| Crystal | Space group | Case | Theory | Remark | Mean density of states in a window of roughly ±0.4 eV centred on E_F [states/eV per atom] |
|---|---|---|---|---|---|
| intermetallic La2Ir4AlSn3 | P-4m2 | - | DFT-HSE06 | - | 0.501 |
| barium strontium cobalt phosphide (BaSrCo4P8) | P4/mmm | - | LAK | - | 0.532 |
| Sc3C2Sb | P63/mmc | neutral Sc vacancy (VSc) (6-fold site), periodic cell with 36 atoms | DFT-r2SCAN | doubtful: the average over energy may be far from the value at the Fermi level itself, and can even change the other way | 0.597 |
| BaGaSnSb3 | P21/m | - | r²SCAN+SOC | - | 0.188 |